DFT results

compound & system & theory & remark & intensity-weighted ⟨ν̃_harm⟩ [cm-1] \\
\hline
α-cristobalite SiO2(101) slab bearing 4.9 single silanols (≡Si-OH) per square nanometer of surface & band of the bend of OH bonded to Si (mixed with the Si-O stretch of OH bonded to Si; motion of the slab's own bonds; 5 modes per cell) at the reacting site after the step O-SiMe3* + BCl3 → O-BCl2* + SiMe3Cl (earlier: SiMe3(NMe2) binds at O-H and loses NMe2 as HNMe2), simulation cell of 1.6 nm² & PBEsol & such values missed their lab check in r2SCAN+rVV10; the product may have lower forms & 871 \\